compound, space group, theory, remark, E_f [eV atom⁻¹]
rhombohedral NiCoSi4, "R-3m, rhombohedral", LDA, doubtful: it includes the strain energy of another functional's geometry, -0.6
trigonal WHfN2, "P3m1, trigonal", PBEsol, -, -0.7
tetragonal CoFeB2, "I-4m2, tetragonal", PET-OMat-S (machine-learned potential), -, -0.4
C2Ge3Si3, Cm, PBE, doubtful: it includes the strain energy of another functional's geometry, 0.4
BVGe2, R3m, PBE, not the ground state, 0.6
Hg3S2Se, P3m1, MACE-MPA-0 (machine-learned potential), -, -0.2
Ta3NbN4O4, Cm, PBEsol, -, -2.0
monoclinic AlInY3N5, "Cm, monoclinic", PET-OMat-S (machine-learned potential), -, -1.1